Computed values

Crystal; Symmetry; Method; 300 K mean free path of conduction electrons [nm]
La3N6Ti2; No. 139; phonons alone in r2SCAN, at 300 K; 6.2
Ca4H12Rh3; No. 229; phonons alone in PBEsol, at 300 K; 49.4
Mg2PdPt4Zn3; No. 47; phonons alone in PBEsol, at 300 K; 36.1
NbPbS2; No. 194; phonons alone in PBEsol, at 300 K; 17.0
HScSi; No. 63; phonons alone in r2SCAN, at 300 K; 13.8
AuCu3-type In3Y; -; phonons alone in PBEsol, at 300 K; 9.8
BiHHf; No. 129; phonons alone in PBEsol, at 300 K; 6.6
TaIn5S2; P-6m2; phonons alone in PBEsol, at 300 K; 6.9
As2BaIrRu; No. 119; phonons alone in PBEsol, at 300 K; 4.5
ThGe; Fm-3m; phonons alone in r2SCAN, at 300 K; 24.5
GeHScV; No. 139; phonons alone in PBEsol, at 300 K; 7.8
NbRe; No. 221; phonons alone in PBEsol, at 300 K; 41.8
Tc6RuRh; P-6m2; phonons alone in PBEsol, at 300 K; 4.6
LiTl; Pm-3m; phonons alone in PBEsol, at 300 K; 8.4
AsAuBiLiSr; No. 129; phonons alone in PBEsol, at 300 K; 10.5
BaNNa3Sr; No. 156; phonons alone in PBEsol, at 300 K; 15.8